Computed values

GGA-PBE run on Cd2AsCl (space group R3m) finished: calculated band-gap energy = 0.00 eV
AM05 run on MgIn5 (space group P-62m) (remark: doubtful: it includes the strain energy of another functional's geometry) finished: formation enthalpy = -0.01 eV/atom
GGA-PBE run on (1 1 0) ScCoSn surface (space group Fmmm), 6.8 Å film finished: E_vac − EF = 3.55 eV
LDA run on WC-type NbN (space group P-6m2), (11-20) surface, 5.9 Å film (remark: doubtful: it includes the strain energy of another functional's geometry) finished: γ_surf = 3.42 J/m²
MACE-MPA-0 (machine-learned potential) run on CoCu4 (space group C2/m) finished: formation enthalpy = 0.10 eV/atom
PBE+D3(BJ) run on NbWSe2Te2 (space group P3m1), neutral Te(Se) (next to 3 Nb), 24-atom cell finished: average outward relaxation of the first-neighbor shell around the defect = 0.108 Å, maximum host-atom displacement Δr_max = 0.116 Å
HSE06@PBE run on (10-10) wurtzite GaN surface (space group P63mc), 8.4 Å film finished: ionisation energy = 6.50 eV; vs experimental value: GaN (P63mc): ionisation energy = 7.5 eV (p-type; sum of electron affinity and band gap)
HSE run on α-KHF2 finished: calculated width of the largest electronic gap close to EF = 9.393 eV, calculated energy of the lowest unoccupied state relative to the highest occupied state = 9.393 eV
PBEsol+D3(BJ) run on Al3GaAs4 (space group P-43m) finished: formation enthalpy = -0.36 eV/atom
PET-OMat-S (machine-learned potential) run on Rb3Ag2AuC6N6 (space group P-1) finished: formation enthalpy = -0.13 eV/atom
GGA-PBEsol run on (0 0 1) TiCu2 surface (space group Cmcm), 6.5 Å film finished: E_vac − EF = 4.53 eV
MS2 run on (1 0 0) LaTe2 surface (space group Pma2), 11.3 Å film finished: E_vac − EF = 4.94 eV
PET-MAD-S 1.6 (machine-learned potential) run on (11-20) γ-MoC surface (space group P-6m2), 8.7 Å film finished: γ_surf = 3.48 J/m²
WC run on LiAlS2 (space group P3m1), neutral S(Li), 36-atom cell, from the pure elements (remark: doubtful: it includes the strain energy of another functional's geometry) finished: formation energy E_f = 4.40 eV
vdW-DF run on MoVS4 (space group P-6m2), Sb(Mo), 1 in 4 (remark: doubtful: it includes the strain energy of another functional's geometry) finished: substitution energy = 5.53 eV
LDA run on Zr4CN3 (space group P4/mmm), under +2.4% of biaxial strain in the (001) plane finished: D(E) averaged from about 0.4 eV below to about 0.4 eV above EF = 0.314 states/eV per atom
GGA-PBEsol run on VSe2, Br(Se) in a sheet, 7.14% Br finished: D(E) averaged from about 0.4 eV below to about 0.4 eV above EF = 0.542 states/eV per atom, spin polarization around the Fermi energy = 2.22 %, total spin moment per cell = 3.592 μ_B
GGA-PBEsol run on Hf2SiGe (space group Pmmm) finished: atomic volume = 17.6 Å³/atom
PBE+D3(BJ) run on (1 0 0) rutile GeO2 surface, 8.9 Å film finished: ionisation energy = 8.39 eV
LDA run on (10-11) Ge3Si surface (space group R-3m), 6.8 Å film, hydrogen-capped finished: calculated band-gap energy = 1.18 eV
r²SCAN+D3(BJ) run on HfTiSe2Te2 (space group P3m1), neutral Ti(Te) (next to 3 Ti), 24-atom cell, from the pure elements finished: formation energy E_f = 3.30 eV
GGA-PBE run on Tl3ClBr2 (space group P-6m2), neutral V(Cl), under -2.4% of biaxial strain in the (0001) plane (on the ordered crystal's own axes), 24-atom cell (remark: doubtful: the moment doesn't fit the electron count, so bands are partly filled on this k-mesh) finished: total spin moment per cell = 0.778 μ_B, highest spin magnetic moment among all atomic sites = 0.016 μ_B
rev-vdW-DF2 run on Fe2PCl (space group P4mm), sheet, 3 layers finished: energy of cleavage = 0.45 J/m²
r²SCAN run on Ta2NbSi6 (space group C222) finished: D(E) averaged from about 0.4 eV below to about 0.4 eV above EF = 0.289 states/eV per atom